Computed values

- MnCoRuZn (F-43m): DFT (r2SCAN) imaginary part of the interband dielectric function at 0.5 eV 75, imaginary part of the interband dielectric function at 0.75 eV 53, imaginary part of the interband dielectric function at 1 eV 48, imaginary part of the interband dielectric function at 1.25 eV 39, imaginary part of the interband dielectric function at 1.5 eV 33, imaginary part of the interband dielectric function at 2 eV 31